Within WC, VPt4 (1 0 0) [I4/m] (9.2 Å film) is found to have a vacuum work function of 5.09 eV.
Ga4AlAsP4 [Imm2] was studied in DFT (r2SCAN), where its cell volume per atom equals 20.8 Å^3/atom.
Within DFT (LDA), Ga3AlPSb3 (11-20) [P3m1] (6.3 Å film) (remark: doubtful: it includes the strain energy of another functional's geometry) is found to have a surface formation energy of 0.65 J/m^2.
ScAlAs2S8 [P-4] was studied in DFT (r2SCAN), where its effective mass of electrons equals 0.72 m0.
NbMoN (11-20) [P3m1] (4.6 Å film) was studied in DFT-PBEsol, where its N(E) within ~0.2 eV of EF equals 1.007 states/eV per atom.
Tungsten at the hafnium position in Al4Hf2NbC6 [R-3m] (1 in 8) was studied in DFT (r2SCAN), where its N(E) within ~0.4 eV of EF equals 0.172 states/eV per atom.
Within r2SCAN+SOC, Au2Ag3In2 [C2/m] is found to have a calculated band-gap energy of 0.00 eV.
The (11-20) surface of NbCu2 [P6/mmm] (10.6 Å film) was studied in HISS (remark: doubtful: it includes the strain energy of another functional's geometry), where its surface formation energy equals 2.37 J/m^2.
Co4Pt5Ni4 (1 0 0) [I4/m] (9.4 Å film) was studied in DFT (r2SCAN), where its calculated band-gap energy equals 0.00 eV.
Cu8Zn4Sn4SeS15 [Cm] was studied in DFT-PBEsol (remark: doubtful), where its calculated largest energy gap near the Fermi level equals 0.571 eV.
Within DFT (r2SCAN), BaSbO2Cl (1 0 0) [Cmcm] (11.6 Å film) is found to have a calculated minimum direct energy gap of 2.263 eV.
Within r2SCAN+D4+SOC, O substituting for N in Ga4N2PAs [Pmm2] (25% O) is found to have a calculated HOMO-LUMO gap of 0.000 eV.
Within hybrid DFT (HSE06), Ge substituting for In (site 1 of 4) in In2Ga2P3As [Pm] (1 in 8) is found to have a calculated largest energy gap near the Fermi level of 0.446 eV and a calculated HOMO-LUMO gap of 0.000 eV.
Within r2SCAN+SOC, the neutral gallium vacancy (site 4 of 6) in Ga6N5Sb [Pm] (24-atom cell, from the pure elements) is found to have a formation energy E_f of 3.98 eV.
Within PET-OMat-S (machine-learned potential), neutral antisite sulfur on the magnesium sublattice in Mg2CrCo3S8 [R-3m] (28-atom cell, from the pure elements) (remark: not the ground state) is found to have a formation energy E_f of 3.48 eV.
Li2MnTeO6 (1 0 0) [C2] (4.7 Å film) was studied in DFT (r2SCAN), where its surface formation energy equals 1.03 J/m^2.
Within hybrid DFT (HSE06), the (010) surface of CoCu7 [P21/m] (5.0 Å film) (remark: doubtful: the result may owe much to the strain of another method's geometry) is found to have a net spin moment of 0.25 μ_B/atom.
Within r2SCAN+SOC, Hf7ZrSi2C4 [Cm] (remark: doubtful: it includes the strain energy of another functional's geometry) is found to have an excess enthalpy over a mechanical mixture of Cmcm Zr4SiC2 and Cmcm Hf4SiC2 of 6.740 meV/atom.
Ca3Y3AsP2S3 [Cm] was studied in r2SCAN+rVV10, where its hole eff. mass (directional harmonic avg.) equals 0.446 m0 and its excess enthalpy over a mechanical mixture of R3m CaYAsS and R3m CaYPS equals 1.008 meV/atom.
tetragonal Na3SbS4 (1 0 0) [P-421c] (10.6 Å film) was studied in hybrid DFT (HSE06), where its average nearest-neighbor distance equals 2.539 Å, its extent of the slab's atomic coordinates along the surface normal equals 10.00 Å and its minimum interatomic distance equals 2.313 Å.
Niobium at the zirconium position in ZrMn4In [F-43m] (1 in 4) was studied in DFT (r2SCAN), where its N(E) within ~0.4 eV of EF equals 0.577 states/eV per atom, its spin polarization around the Fermi energy equals -1.34 %, its total spin magnetic moment of the cell equals 52.99 μB and its largest local spin magnetic moment μ_spin equals 3.747 μB.
Within EAM (force field), Pd3Cu2 [P4/mmm] is found to have a G_VRH of 43.86 GPa, a polycrystalline Young's modulus (Hill) of 120.4 GPa, a C11 of 228.6 GPa, a C12 of 104.0 GPa, a C13 of 144.2 GPa and a C33 of 175.3 GPa.
In2SnMoO8 [Cmmm] was studied in DFT (r2SCAN), where its calculated band-gap energy equals 1.24 eV.
The neutral nickel vacancy (next to 4 Cr and 8 Ni) in CrMnNi6 [P4/mmm] (32-atom cell) was studied in DFT-PBEsol, where its N(E) within ~0.4 eV of EF equals 1.130 states/eV per atom, its spin polarization around the Fermi energy equals 43.07 %, its total spin magnetic moment of the cell equals 22.53 μB and its largest local spin magnetic moment μ_spin equals 3.232 μB.